At the BLYP level, the La-Y-Au-Zn compound LaYAuZn in #99 (remark: doubtful: it includes the strain energy of another functional's geometry) shows an enthalpy of formation of -0.7 eV/atom.
According to r²SCAN, the (100) surface plane of Pt-Cu-Sn compound Pt4CuSn in #12 (4.4 Å thick layer) has an average nearest-neighbour interatomic distance of 2.631 Å, a film thickness t from the outermost nuclear positions of 2.983 Å and a minimum interatomic distance of 2.593 Å.
According to r²SCAN, a neutral V_Ti center in titanium tungsten boride TiWB2 in #38 (supercell size: 28 atoms) has a mean radial displacement of the defect's first coordination shell (positive outward) of -0.016 Å and a largest displacement of a host atom of 0.043 Å.
According to sX-LDA, CaAg2GeS4 in I222 has a calculated bandgap energy of 1.1 eV.
According to DFT-LDA, the Mo-Cr compound Mo6Cr7 in #166 has an electronic density of states near the Fermi level (within about 0.4 eV) of 1.126 states/eV per atom.
According to MS1, the (100) surface plane of Y-Au-Ga compound YAu2Ga2 in #129 (8.5 Å thick layer) (remark: doubtful: the cells may differ in a second way, such as a distortion that only some of them made, so their differences needn't come from the stated change) has an electronic density of states near the Fermi level (within about 0.2 eV) of 0.404 states/eV per atom.
At the HSE level, a neutral V_P center in scandium platinum phosphide ScPt5P in #123 (28 atoms per supercell, pure elements as reference) (remark: doubtful: it includes the strain energy of another functional's geometry) shows a formation enthalpy of 3.6 eV.
According to GGA-PBEsol, the (100) surface plane of ordered In0.2Ga0.8Sb in #44 (6.6 Å thick layer) has a surface formation energy of 0.6 J m⁻².
At the HSE level, the (010) surface of NaSO2Br in P21/m (8.2 Å film) shows a calculated bandgap energy of 2.4 eV.
At the optB88-vdW level, Sr substituting for Ba in BaSn2Ge2 in I4/mmm (1 in 5) shows an electronic density of states near the Fermi level (within about 0.4 eV) of 0.389 states/eV per atom.
According to HSE, the (11-20) surface plane of AlRbPH in #186 (4.0 Å thick layer) has an electron affinity (EA) of 1.1 eV.
According to r²SCAN, a P_Sb center (site 1 of 3) in AlIn7As5Sb3 in #6 (1-in-6 replacement) has a substitution energy of -0.1 eV.